First-principles data

compound & case & method & remark & solute binding energy relative to a substitutional site in bulk W, negative if bound [eV] \\
\hline
Al at the Σ3 (111)[1-10] symmetric tilt grain boundary in bcc W & substituting for W 2.0 Å from the boundary plane, one solute atom per 0.70 nm² & r2SCAN & this method missed its lab check & -0.27 \\